Computed values

| crystal | system | theory | remark | slab HOMO energy vs. vacuum before the reaction step [eV] | slab conduction band minimum (CBM) including surface states, relative to vacuum, before reaction [eV] | vacuum-aligned highest occupied level of the product slab, free of gaseous products [eV] |
|---|---|---|---|---|---|---|
| bare α-quartz SiO2(0001), closed by siloxane bridges | etch step (*O)SiF3 + H2O(g) → *OH + SiF3(OH)(g) (H2O breaking the last Si-O back bond; once the site has reacted with 3 HF), 1.44 nm² cell | r2SCAN+rVV10 | one edge is a state of the slab's back | -8.59 | -2.35 | -8.23 |